Calculated properties

gas-phase reaction CFCl3 → CFCl2 + Cl by PBE0-D3(BJ) → enthalpy of bond dissociation at 298 K 302.5 kJ/mol, reaction entropy at a temperature of 298 K and a pressure of 1 bar 154 J/(mol K)
amorphous In2O3 (a-In2O3), O atom (neighbours In at 2.18 Å (which has 7 O), In at 2.18 Å (6 O), In at 2.26 Å (5 O), In at 2.28 Å (6 O)), defect-free, melt-quenched sample 2, broadened by 1 eV, energy scale aligned to the experimental peak of ZnO by r2SCAN with half a core hole (remark: such values missed their lab check; a learned potential made the glass) → O K-edge absorption onset at a cross section of 0.25 Mb 531.32 eV, O K-edge absorption centroid position in the 528–548 eV window 538.30 eV, energy of the 1st of 3 peaks in the oxygen K-edge X-ray absorption spectrum 533.1 eV, hν at the 2nd of 3 O K-edge absorption maxima 537.1 eV, E_peak (O K-edge absorption, peak 3 of 3) 540.2 eV